{"compound": "amorphous Si3N4 surface with 4.3 NH2 nm⁻² and 4.3 NH nm⁻²", "system": "H2O adsorbed on a full inhibitor layer of benzenethiol (bound by PhSH + NH2* → C6H5S* + NH3; 3.4 per nm²), A = 1.16 nm² per cell", "method": "r2SCAN+rVV10", "remark": "one patch of a glass that a learned potential made; the slab has a lower form", "shortest distance from the molecule's O to the surface's H [Å]": 1.78, "shortest distance from the molecule's H to the surface's S [Å]": 2.18, "net Bader charge of the adsorbed molecule [e]": -0.03}
{"compound": "amorphous MoO3 with an OH density of 4.1 nm⁻², as a model of native Mo oxide", "system": "Mo(CO)6 adsorbed, A = 1.46 nm² per cell", "method": "r2SCAN+rVV10", "remark": "one patch of a glass that a learned potential made", "shortest distance from the molecule's O to the surface's H [Å]": 2.12, "net Bader charge of the adsorbed molecule [e]": 0.02}
{"compound": "TiN(111), with a full layer of O in the places of the next N, and H on one O in three", "system": "dicarbonyl(cyclopentadienyl)(ethyl)ruthenium adsorbed, 0.93 nm² cell", "method": "r2SCAN+rVV10", "shortest distance from the molecule's O to the surface's H [Å]": 2.18, "net Bader charge of the adsorbed molecule [e]": 0.04}
{"compound": "monoclinic ZrO2(-111), hydroxylated (4.5 bridging OH per nm²)", "system": "tricarbonyl(trimethylenemethane)ruthenium adsorbed on a full inhibitor layer of aniline (bound by aniline + OH* → C6H6N* + H2O; 2.3 per nm²), less one molecule per cell,, A = 1.33 nm² per cell", "method": "r2SCAN+rVV10", "shortest distance from the molecule's O to the surface's H [Å]": 2.18, "shortest distance from the molecule's O to the surface's Zr [Å]": 2.52, "height of the precursor's Ru above the undisturbed layer's top heavy atom [Å]": 0.2, "net Bader charge of the adsorbed molecule [e]": -0.02}
{"compound": "native oxide of tungsten, modeled as amorphous WO3 with 4.1 OH per nm²", "system": "MoO2Br2 adsorbed, A = 1.46 nm² per cell", "method": "r2SCAN+rVV10", "remark": "one patch of a glass that a learned potential made", "shortest distance from the molecule's O to the surface's H [Å]": 1.87, "net Bader charge of the adsorbed molecule [e]": 0.04}
{"compound": "methyl-functionalized amorphous SiO2 (model of SiOCH) with 2.8 Si-CH3/nm² and 1.4 OH/nm²", "system": "RuO4 adsorbed on a full inhibitor layer of (dimethylamino)dimethyl(octyl)silane (bound by SiMe2(nOct)(NMe2) + H* → SiC10H23* + C2H7N; 0.7 per nm²), A = 1.45 nm² per cell", "method": "r2SCAN+rVV10", "remark": "one patch of a glass that a learned potential made; the slab may have a lower form", "shortest distance from the molecule's O to the surface's H [Å]": 2.48, "height of the precursor's Ru above the undisturbed layer's top heavy atom [Å]": 0.3, "net Bader charge of the adsorbed molecule [e]": -0.04}